Simulation summary

adsorbed Cr monomer on graphene by r²SCAN+rVV10 => shortest adatom–C bond length at the global-minimum site 2.41 Å, h$_{ad}$ at the global-minimum site (zero at the clean surface's outermost atom) 2.34 Å, Bader charge in the ground-state adsorption site 0.34 e, adatom local spin magnetic moment, magnitude, by Hirshfeld analysis at the energetically most favorable site 5.34 μ_B
(Zn, Ta) co-doped anatase TiO$_{2}$ (1 Zn_Ti + 2 Ta_Ti in 16 f.u.), most stable configuration found, cell and ions fully relaxed, P-4m2 symmetry, ideal anatase axes (a ≤ b) by DFT-LDA (remark: the same calculation in PBEsol on the r2SCAN+rVV10 structure missed its lab check) => optical dielectric constant along the a axis 6.53, electronic dielectric constant ε$_{∞}$ along b 6.53, optical-frequency dielectric constant for E ∥ c 5.88
amorphous Ga-Zn oxide (Ga:Zn = 2:1), O atom (bonded to 3 Ga; 3.46 Å from the defect) at interstitial H (charge -1; as a hydroxyl; nearest metals Ga at 2.4 Å, Zn at 2.5 Å, Zn at 2.7 Å, Ga at 3.2 Å and Ga at 3.2 Å) by LAK on r²SCAN geometries (remark: such values missed their lab check; a learned potential made the glass; metals trap two of the electrons) => ¹⁷O quadrupolar coupling constant C_Q 4.91 MHz
hydroxyl-covered (0001) face of hexagonal La$_{2}$O$_{3}$ with an areal density of 10.0 OH nm⁻², reaction O-H* + Zr(NEtMe)4 → O-Zr(NEtMe)3* + HNEtMe (first ligand exchange), slab model with a 1.20 nm² lateral cell by HSE06-D3(BJ)//r²SCAN+rVV10 (remark: r2SCAN+rVV10 missed its lab check on barriers; crowded by its periodic images; includes a rearrangement after desorption) => ΔE‡_overall, largest rise from any state to a subsequent one, desorption step included 0.21 eV
α-Al$_{2}$O$_{3}$(0001) hydroxylated to 15.3 bridging OH/nm², reaction O-H* + Si(NCO)4 → O-Si(NCO)3* + HNCO (first ligand exchange), simulation box cross-sectional area: 1.37 nm2 by RPBE//r²SCAN+rVV10 (remark: r2SCAN+rVV10 missed its lab check on barriers) => activation energy, greatest rise from a minimum to a saddle point 0.97 eV, E(TS) − E(separated reactants) 1.30 eV, back-reaction barrier, largest climb from a minimum to a saddle point 0.88 eV, effective activation barrier E$_{eff}$ (maximum height of any state above any preceding state, desorption included) 1.30 eV
reaction Si$_{2}$Cl$_{6}$* → SiCl$_{2}$SiCl$_{3}$* + Cl* on Si-terminated Mo$_{3}$Si(110) precovered with 3.0 CO per nm², slab area 1.35 × 10⁻¹⁴ cm² per cell by RPBE//rev-vdW-DF2 (remark: DFT didn't follow the whole path; the reactant is unbound in this method, so this means little) => barrier height from the adsorbed reactant to the transition state 0.76 eV
CdTe [F-43m], N_Te at the Te core of the 30° Shockley partial dislocation, Burgers vector 1/6⟨112⟩, line direction ⟨110⟩, glide plane (111), lowest-energy core found, one defect per 18.5 Å of line by dielectric-dependent r²SCAN hybrid on r²SCAN geometries (remark: the same calculation in r2SCAN missed its lab check in Si; includes the potential of a charged line, which depends on the cell) => binding energy of the defect to the dislocation, positive for attraction, Fermi level 57% of the way from VBM to CBM, charge state +1 at the core vs -1 in the bulk 0.25 eV
unsupported 8-cation-layer Hf$_{0.5}$Zr$_{0.5}$O$_{2}$ (201) slab cleaved from the antipolar Pbca phase, indexed using lattice parameters 10.0, 5.2 and 5.1 Å, alternating planes of hafnium and zirconium, uptake of 6 H$_{2}$O per 75 Å² cell on each face by r²SCAN on r²SCAN+rVV10 geometries (remark: the same calculation in r2SCAN+rVV10 missed its lab check) => surface formation energy (mean of both faces, relative to the crystal and free H2O at 0 K) -0.1 J/m^2, [E(slab + n H$_{2}$O) − E(bare slab) − n E(H$_{2}$O)]/n -1.368 eV
germanium (100) surface, initially bare with p(2×2) buckled dimers, with 12.5 × 10¹⁴ I atoms/cm² adsorbed, reaction 1/2 I2(g) → I(surface), periodic surface cell, 1.28 nm² in area by HSE06//r²SCAN+rVV10 (remark: r2SCAN+rVV10 missed its lab check on metals; a lower structure may exist; a rebuilt layer, which a real surface needn't reach) => ΔE$_{r}$ averaged over coverage from 0 to this value -0.73 eV, mean ΔE$_{rxn}$ from 9.4 nm⁻² up to this coverage -0.28 eV
the reaction Al(N(CH3)2)(CH3)2* → Al(N(CH3)2)(CH3)* + CH3* on Al-terminated D023-ZrAl3(110) by r²SCAN+rVV10//rev-vdW-DF2 (remark: the same calculation in rev-vdW-DF2 missed its lab check; no saddle, as the path falls straight to the products; the top lies below the separated reactants or products) => E$_{max}$(proposed path) − E(adsorbed reactant) -0.02 eV, apparent activation energy along the proposed path, relative to the reactant in the gas phase -2.23 eV
monoclinic HfO$_{2}$, Ir$_\text{Hf}$, charge +2, spin 3/2, about C1 symmetry, nucleus: Hf with 7 O at 2.02 to 2.40 Å, 3.39 Å from the atom with the most spin by PBEsol on HSE06 geometries (remark: the ground state is unsure) => integrated spin magnetization in the atom's Voronoi volume 0.007 electrons
α-cristobalite SiO$_{2}$(101) with a single-silanol density of 4.9 nm⁻², band of the O-H stretch of hydrogen-bonded OH bonded to Si (one mode per cell) at the reacting site after the step Hf-O-H* + Ti(OMe)4 → Hf-O-Ti(OMe)3* + MeOH (earlier: HfCl4 binds at O-H and loses Cl as HCl, then H2O replaces the grafted group's Cl with OH, releasing HCl (three times)), computational cell 1.6 nm² in area by rev-vdW-DF2 (remark: such values missed their lab check in r2SCAN+rVV10; the product may have lower forms) => harmonic wavenumber 2964 cm^-1
Ru [P6$_{3}$/mmc], H-O interstitial pair, 96-site cell, d(H–O) = 3.21 Å, 1 host neighbor in common, CN(H–Ru) = 6, CN(O–Ru) = 4 by RPBE on rescaled r²SCAN geometries (remark: not checked against measurements) => pair binding energy (positive when binding is favorable) -0.054 eV
amorphous multicomponent oxide with In, Ga and Zn cations in a mole ratio of 1:3:6, mean spectrum of 8 random O atoms, quenched structure 7, no defects, broadening of 1 eV, energy axis shifted so the ZnO peak matches experiment by r²SCAN with a full core hole (remark: such values missed their lab check; a learned potential made the glass) => O K-edge absorption onset at a cross section of 0.25 Mb 531.91 eV, centroid energy of the O K-edge absorption spectrum between 528 and 548 eV 538.62 eV, O K-edge absorption peak energy (single peak) 537.1 eV
amorphous multicomponent oxide with In, Ga and Zn cations in a mole ratio of 3:2:1, In atom (bonded to 6 O; 3.64 Å from the defect) at an O vacancy (charge 0; the missing O was bonded to 3 In and 1 Ga; nearest metals Ga at 1.6 Å, In at 2.0 Å, In at 2.6 Å, In at 2.6 Å and In at 3.6 Å) by HSE06 on r²SCAN geometries (remark: such values missed their lab check, which had only other elements; a learned potential made the glass) => ¹¹⁵In NMR quadrupolar coupling parameter C_Q -190 MHz
a free-standing (110) film of 8 cation layers cut from polar orthorhombic (Pca21) ZrO2, polar axis c, with 1 × (3 O replaced by 2 N) on each face per 37 Å² cell by one-shot HSE06 on r²SCAN+rVV10 orbitals and geometries (remark: not checked against measurements) => change in ionization potential relative to the bare film (from the bulk VBM, averaged over both surfaces) -0.54 eV
amorphous In-Zn oxide (In:Zn = 1:1), O atom (bonded to 2 In and 1 Zn at 1.92 to 2.25 Å), defect-free, quenched sample 7 by DFT (r2SCAN) (remark: such values missed their lab check; a learned potential made the glass; the sign means little, as η is near 1) => ¹⁷O quadrupolar coupling constant C_Q -4.37 MHz, EFG asymmetry parameter η 0.96
gas-phase ion-pair formation e⁻ + SiF3(iPr-amd) → SiF3⁻ + iPr-amd⁺ (rearranged) + e⁻, iPr-amd: N,N'-diisopropylacetamidinato by ωB97M-V//ωB97X-D3(BJ) (remark: not checked against measurements) => 0 K thermochemical limit for the reaction 7.83 eV
4H-SiC [P6$_{3}$mc], Be$_\text{Si}$-Mg$_\text{Si}$ pair, on two quasi-cubic Si lattice sites, total spin moment 0 μB in the -2 charge state and 1 μB in the -3 charge state, a metastable rather than ground state in the -3 charge state by HISS (remark: the spin is unsure; a lower electronic state was found; the pair isn't bound at some charges; such barriers missed their lab check, and real ones can be far lower) => E$_{b}$,n (classical, CC diagram, q = -2 before capture) 0.12 eV, activation barrier for capture of an electron at charge -2, Marcus model 0.53 eV
gas-phase oxidative addition NbCp(CO)3 + CH4 → NbH(CH3)Cp(CO)3 by ωB97X-D3(BJ) => Nb Hirshfeld charge (first reactant) 0.40 e, r(C-H) for the reacting bond of reactant 2 1.10 Å, Mayer bond order of the reacting C-H bond in the second reactant 1.00, Hirshfeld (stockholder) charge of carbon in the second reactant -0.17 e
elementary step SiF$_{2}$I$_{2}$* → SiF$_{2}$I* + I* on the Si-terminated ZrSi$_{2}$(021) surface, axes c < a < b by RPBE//rev-vdW-DF2 (remark: the saddle has no imaginary mode on a rigid slab; the saddle is mainly another motion than the bond's breaking) => transition-state energy relative to the gas-phase reactant 0.45 eV
a-GaZnO (Ga:Zn = 5:1), Ga atom (neighbours O at 1.78, 1.79 and 1.83 Å; H at 1.70 Å; nearest metal Ga at 2.90 Å; 1.7 Å from the defect) at an O vacancy holding one H (charge +1; as H on metal; the missing O was bonded to 2 Ga and 1 Zn; nearest metals Ga at 2.0 Å, Ga at 2.0 Å, Zn at 2.6 Å, Ga at 3.1 Å and Ga at 3.3 Å) by HSE06 ΔSCF on r²SCAN geometries (remark: not checked against measurements; a learned potential made the glass; without the cell's charged background, about 0.2 eV higher per unit of positive charge) => ΔBE(Ga 2p) relative to the Ga mean in the defect-free film 0.24 eV
the reaction MoCp(NO)* → Mo(NO)* + (Cp)* on Mo(111) by harmonic transition-state theory on optB88-vdW//rev-vdW-DF2 (remark: the same calculation in rev-vdW-DF2 missed its lab check on barriers) => log10 k$_{fwd}$ (s⁻¹) at 200 °C 7.2, log10 k$_{fwd}$ (s⁻¹) at 300 °C 8.1, log10 k$_{fwd}$ (s⁻¹) at 400 °C 8.8
amorphous multicomponent oxide with In, Ga and Zn cations in a mole ratio of 1:2:1, In atom (bonded to 5 O; 3.64 Å from the defect) at an O vacancy (charge +2; the missing O was bonded to 2 In and 1 Ga; nearest metals Ga at 2.4 Å, In at 2.4 Å, In at 2.4 Å, Zn at 3.0 Å and In at 3.6 Å) by DFT (r2SCAN) (remark: not checked against measurements; a learned potential made the glass; without the cell's charged background, about 0.2 eV higher per unit of positive charge; with the core hole its sign may differ) => In 1s binding energy shift in the initial-state approximation, relative to the In mean in the pristine film -0.05 eV, initial-state ΔBE(In 1s) vs. the same atom without the defect 0.11 eV
anatase TiO$_{2}$, Mn$_\text{Ti}$, charge -1, spin 2, about D2d symmetry, nucleus: Ti with 6 O at 1.92 to 2.02 Å, 3.02 Å from the atom with the most spin, mean of 4 alike by PBEsol on HSE06 geometries (remark: hardly checked against measurements for such a metal) => ⁴⁷Ti isotropic hyperfine coupling constant -0.87 MHz, dipolar hyperfine constant T for ⁴⁷Ti (A∥ = a$_{iso}$ + 2T) -0.23 MHz
glassy InGaZnO$_{4}$, Zn atom (with a share of the trapped electrons; neighbours O at 1.95 and 1.97 Å; H at 1.61 Å; nearest metal In at 2.63 Å; 1.61 Å from the defect) at an O vacancy holding one H (charge -1; as H on metal; the missing O was bonded to 2 In and 2 Zn; nearest metals Zn at 1.8 Å, Zn at 2.0 Å, In at 2.1 Å, In at 2.6 Å and Zn at 3.8 Å) by HSE06 ΔSCF on r²SCAN geometries (remark: not checked against measurements; a learned potential made the glass; it may ionize in a larger cell; metals trap two of the electrons, and in HSE06 such forms are almost never as stable as charge +1; without the cell's charged background, about 0.2 eV higher per unit of positive charge) => ΔBE(Zn 2p) relative to the Zn mean in the defect-free film -0.05 eV
a-Si$_{3}$N$_{4}$ with 4.3 NH$_{2}$/nm² and 4.3 NH/nm², etch step (*N)2SiF2 + HCl(g) → (*N)SiClF2 + *NH (HCl breaking the Si-N back bond; once the site has reacted with 1 HF), site: Si, initial bonds: F 1.59 Å, F 1.61 Å, N 1.73 Å, N 1.75 Å, bond broken: 1.73 Å, cell area: 1.16 nm² by rev-vdW-DF2//r²SCAN+rVV10 (remark: r2SCAN+rVV10 missed its lab check on barriers; a higher saddle may lie on the way; a proton is already shared or passed in the adsorbed state; its edge-sharing tetrahedra may be unusually reactive; one patch of a glass that a learned potential made; one site of one small amorphous model; the surface is metastable, as it has a lower form) => activation energy from the adsorbed state 1.70 eV
AlN, Y$_\text{Al}$-H$_\text{i}$ pair, charge -1, Cs symmetry, local vibrational mode: the 2nd highest of 3 by DFT (r2SCAN) => harmonic frequency shift on replacing the defect's hydrogen with deuterium -425.7 cm^-1, H/D wavenumber ratio in the harmonic approximation on deuteration of the defect 1.385
(-111) face of β-ZrF$_{4}$, reaction ZrH* + 3 F* → Zr vacancy + ZrHF3(g) at a top Zr atom (originally bonded to 6 F), periodic surface cell, 1.80 nm² in area by HSE06-D3(BJ)//r²SCAN+rVV10 (remark: not checked against measurements) => desorption energy of the volatile etch product 2.36 eV
Ti$_{2}$AlN [P6$_{3}$/mmc], Cl at a vacancy trap on the N sublattice, Cl uptake from HCl with H$_{2}$ evolution, at a site bordered by 6 Ti, counting the cost of creating the vacancy by moving one N to its elemental phase by RPBE on rescaled r²SCAN geometries (remark: not checked against measurements) => energy of solution ΔE$_{sol}$ (ZPE not included) 5.22 eV, solution energy including r2SCAN zero-point energy 5.25 eV
near-interfacial V_O center in the SiO$_{2}$ (amorphous)/β-Ga$_{2}$O$_{3}$(010) stack, 4.3 Å into the amorphous SiO2 from interface 1, at a site bonded to 2 Si, Fermi level at the VBM of β-Ga2O3, against O2 molecules by hybrid DFT (HSE06) (remark: one site in one model; a nearby site is lower; a lower state of another sort isn't counted; not converged with the cell's size; not checked against measurements) => defect formation energy E$_{f}$ for q = +2 0.44 eV
the reaction HCOOH* → COOH* + H* on Ir(211) precovered with 1.6 acac per nm², 1.82 nm² cell, acac: acetylacetonate by rev-vdW-DF2 (remark: this method missed its lab check on clean surfaces' barriers; the layer has a lower arrangement that the search missed; counts from the reactant's rearranged layer; the top may be too high, as its layer is in a higher form than the reactant's; the search may have missed a lower arrangement of the layer) => reverse reaction barrier with respect to separately adsorbed products 1.46 eV